Computed values

According to ωB97M-V//ωB97X-D3(BJ), the unimolecular decomposition ZrFCl₂⁻ → Cl⁻ + ZrFCl in vacuum (remark: not checked against measurements; a ground state's spin is unsure) has a ΔE_diss(0 K) of 3.07 eV.

At the ωB97M-V//ωB97X-D3(BJ) level, the gas-phase reaction Ru(chd)(CO)2 + Si(OH)(CH3)(OSiH3)2 → RuH(OSi(CH3)(OSiH3)2)(chd)(CO)2 (second reactant: a molecular model of a silanol beside a methyl; surface modeled: a low-k organosilicate; chd: 1,3-cyclohexadiene) (remark: not checked against measurements; the new group bends back onto the metal, which a surface may not allow) shows a ΔH_rxn at 298 K of -62.6 kJ/mol, a molar Gibbs energy change on reaction at 100 °C and a pressure of 1 bar of 23.7 kJ/mol, a molar Gibbs energy change on reaction at 200 °C and a pressure of 1 bar of 46.8 kJ/mol, a molar Gibbs energy change on reaction at 300 °C and a pressure of 1 bar of 69.8 kJ/mol and a molar Gibbs energy change on reaction at 400 °C and a pressure of 1 bar of 92.7 kJ/mol.

At the CCSD(T)//ωB97X-D3(BJ) level, GaH₂⁺ formation from gas-phase GaH₂F (e⁻ + GaH₂F → GaH₂⁺ + F + 2e⁻) (remark: not checked against measurements) shows a 0 K thermochemical threshold energy of 12.74 eV.

According to DFT-HSE06, chlorine substituting for oxygen in amorphous indium gallium zinc oxide (In:Ga:Zn = 1:2:1) (remark: a learned potential made the glass; not checked against measurements; some of its traps are shallow in r2SCAN, and may ionise in a larger cell) has a standard deviation over sites of the Fermi level at which charge states +1 and -1 have equal formation energy of 0.35 eV.

At the HSE06 on r2SCAN geometries level, an O atom (bonded to 2 In and 1 Ga at 1.81 to 2.15 Å) (the lower in coupling of 2 such) in amorphous In-Ga-Zn oxide (In:Ga:Zn = 3:2:1) (defect-free, quenched sample 1) (remark: such values missed their lab check; a learned potential made the glass) shows a NQCC C_Q for ¹⁷O of 4.31 MHz.

According to HSE06 ΔSCF on r2SCAN+rVV10 geometries, an S atom (in a molecule with no bond to the surface; bonded to 3 O and C) of intact adsorbed MeSO3H on α-cristobalite SiO₂(101) with 4.9 Q³ silanols/nm² (θ = 0.61 nm⁻²) (remark: its lab check passed, but had no case like this) has a S 2p3/2 core-level binding energy (CLBE, from the surface's pre-adsorption vacuum level, aligned to one measured peak) of 174.55 eV.

According to RPBE//rev-vdW-DF2, the bond-breaking step that turns adsorbed CH₂CCH into adsorbed CH₂CC plus hydrogen adatom on Al/Ir-terminated IrAl(110) (remark: not checked against measurements) has an energy change of the surface reaction, each species adsorbed on its own of 0.61 eV.

At the r2SCAN+rVV10 level, the reaction O-H* + (O)2GaMe* → (O)3Ga* + CH4 (later ligand exchange; following O-H* + GaMe3 → O-GaMe2* + CH4 and then O-H* + O-GaMe2* → (O)2GaMe* + CH4; the grafted Ga is bonded to two O and two OH of the surface) on hydroxylated β-Ga2O3(010), with 5.8 terminal OH and 5.8 bridging OH per nm² (1.37 nm² cell) shows a transition-state interatomic distance of the H–C bond made in the reaction of 1.37 Å, a transition-state interatomic distance of the O–H bond broken in the reaction of 1.31 Å, a transition-state interatomic distance of the Ga–C bond broken in the reaction of 2.22 Å and a lower bound on the imaginary frequency of the transition state of 1410 cm-1.